Simulation summary

1. the gas-phase addition WO2Cl2 + HCHO → W(HCOO)(OH)Cl2: CCSD(T)//ωB97X-D3(BJ) (remark: not checked against measurements; strong spin-orbit coupling is left out; its basis overbinds saddles with such heavy atoms, so the barrier is probably too low) 298 K enthalpy of the transition structure for elementary step 1 of 2 on the singlet PES relative to infinitely separated reactants 42.0 kJ mol⁻¹
2. tetragonal As1 Cu2 (space group #129), DFT-r2SCAN optimised crystal structure: LAK a-axis ρ₀λ figure of merit in the constant-mean-free-path approximation 9.42 ×10⁻¹⁶ Ω m², resistivity–mean free path product for transport along c, constant-λ approximation 13.8 ×10⁻¹⁶ Ω m², product of bulk resistivity and electron mean free path ρ_0λ (constant λ, conductivity averaged over directions) 10.5 ×10⁻¹⁶ Ω m²
3. wurtzite BeO (space group P63mc), Sb on Be's site, charge +1, no free-carrier scattering, 1e20 defects/cm³, averaged over directions: r²SCAN + T-matrix and Boltzmann transport (remark: this method missed its lab check on dopants that give free carriers; the defect's scattering is probably a little low) lattice thermal conductivity κ_L at 300 K including only the force-constant perturbation of the defect 114 W/mK
4. H₃PO₄-mediated Ga–As bond scission in the GaAs model cluster Ga(OH)₂(H₂O)-AsH₂ in water, no further explicit waters, etchant at 1 mol/L, a path on which the metal first binds the new group: LC-ωPBE-D3(BJ)/SMD//B3LYP-D4 (remark: this method missed its lab check; the metal has fewer neighbors than in many solids, so may react far more easily than its film; the metal may hold too few waters; ωB97M-V's barriers on metals are below measured ones) largest free energy barrier at 25 °C measured from the reactants or any preceding minimum 57.5 kJ mol⁻¹, log₁₀(k_TST/s⁻¹) per bond (25 °C, [etchant] = 1 M) 2.7
5. H₃PO₄-promoted Si–N hydrolysis of the silicon nitride model cluster Si(NH₂)₂F-NH₂ in water, 3 additional explicit H₂O, etchant at 1 mol L⁻¹, associative reaction path: r²SCAN-D4/SMD//B3LYP-D4 (remark: this method missed its lab check) Gibbs free energy of the reactant complex relative to the separated reactants at 25 °C -2.0 kJ mol⁻¹, G_rel of the 1st TS (forming Si–O bond, 25 °C, zero at separated reactants) 11.1 kJ mol⁻¹, Gibbs free energy at 25 °C of adduct intermediate Int1 referenced to the infinitely separated reactants -21.2 kJ mol⁻¹, free energy of intermediate 2 (an adduct) with respect to the isolated reactants at 25 °C -8.5 kJ mol⁻¹, Gibbs free energy change from the isolated reactants to the second transition state (involving 2 H transfers) at 25 °C -18.2 kJ mol⁻¹, Int3 adduct free energy vs. free reactants (25 °C) -80.9 kJ mol⁻¹
6. surface reaction CH₂C(O)NC(ads) + O(ads) → CHC(O)NC(ads) + OH(ads) on Ru(101̄5): r²SCAN+rVV10//rev-vdW-DF2 (remark: the same calculation in rev-vdW-DF2 missed its lab check) E_TS − E_IS, with the reactants adsorbed separately as the initial state 1.61 eV
7. H adsorbed on clean Ir(111), coverage 3.9 nm⁻², simulation cell with a 0.76 nm² cross-section parallel to the surface: r²SCAN+rVV10 back-bond scission count per cell 0.0
8. amorphous SiO₂ surface at a coverage of 4.1 OH per nm², C atom (in a molecule with no bond to the surface; bonded to 3 H and C) of intact adsorbed Si(nPr)Cl3, at a coverage of 0.69/nm²: r²SCAN+rVV10 (remark: one small patch, and a learned potential made the glass; the surface is metastable, as it has a lower form) length of the C–H bond 1.09 Å, d(C–C) 1.52 Å, vertical offset Δz from the highest non-H atom of the pre-adsorption surface -1.8 Å
9. aqueous half-reaction [VO(OH)(H2O)4]²⁺ + e⁻ ⇌ [VO(OH)(H2O)4]⁺: r²SCAN-D4/SMD//B3LYP-D4 with 12 explicit outer waters (remark: the method's mean absolute error on like measurements is 0.30 V) standard half-cell reduction potential versus SHE 0.63 V
10. a-Al₂O₃ with a surface OH coverage of 7.2 per nm², tetrakis(dimethylamido)hafnium adsorbed on a full inhibitor layer of ethanol (bound by EtOH + OH* → C2H5O* + H2O; 5.4 per nm²), less one molecule per cell,, 1.11 nm² slab cell, gas phase at 10 Pa: transition-state theory on optB88-vdW//r²SCAN+rVV10 (remark: not checked against measurements; one patch of a glass that a learned potential made; the slab has a lower form; with estimated vibrations) log10 of the equilibrium fractional coverage of the molecular (non-dissociated) precursor state at 250 °C, ignoring its reactions -4.6
11. Au2Be (space group I4/mmm), r2SCAN structure: HSE06 + Boltzmann transport with a constant mean free path (remark: the same calculation in r2SCAN missed its lab check; the mean Hall coefficient's sign depends on the scattering that is assumed) ordinary low-field Hall coefficient R_H for B ∥ a at 295 K (negative for electrons) -0.379 ×10⁻¹⁰ m³/C, 295 K low-field ordinary Hall coefficient (B along c, electrons negative, holes positive) 0.403 ×10⁻¹⁰ m³/C, directional mean of the ordinary Hall coefficient for ω_cτ ≪ 1 at 295 K (R_H < 0 for electrons) -0.119 ×10⁻¹⁰ m³/C
12. body-centered cubic molybdenum, V(Mo)–Ga(Mo) pair, ground-state configuration along the migration path: RPBE (remark: the same calculation in PBEsol missed its lab check) P_min, lowest principal value of the elastic dipole tensor P_ij (P > 0 for expansion) -11.3 eV, P_2, elastic dipole tensor eigenvalue with P_1 ≤ P_2 ≤ P_3 (positive for expansion) -9.5 eV, largest eigenvalue of the defect force-dipole tensor (positive when the defect expands the lattice) -9.5 eV
13. one Ti atom on a defect-free, freestanding hexagonal SiO₂ bilayer, adsorbed state, 84-atom supercell of the sheet: r²SCAN+rVV10 E_HOMO − E_vac (atom side) -2.77 eV, E_LUMO − E_vac (atom side) -2.63 eV
14. chlorinated m-HfO₂(1̄11) with 9.2 Cl/nm², reaction Hf(THF)* + 4 Cl* → Hf vacancy + HfCl4(THF)(g) at a top Hf atom (originally bonded to 4 O and 3 Cl), simulation cell with a 1.31 nm² cross-section parallel to the surface: rev-vdW-DF2//r²SCAN+rVV10 (remark: not checked against measurements; includes the strain of a crowded layer; may include a rearrangement of the surface) E_des(etch product) 1.60 eV
15. gas-phase dissociative ionization e⁻ + ZnEtBr → ZnEt⁺ + Br + 2 e⁻: r²SCAN-D4//ωB97X-D3(BJ) (remark: not checked against measurements) 0 K thermochemical threshold energy 11.17 eV
16. gaseous [ZnMe(OAc)]2: PBE0-D3(BJ) Zn-C internuclear separation (center-ligand) 1.932 Å, shortest Zn-O bond length (center to ligand) 1.951 Å, max. Zn-O bond length (central atom to ligand) 1.967 Å, intrinsic atomic orbital charge on the central Zn 1.33 e, net Bader charge on the Zn center 1.07 e, M–M distance, where M is the central atom 3.103 Å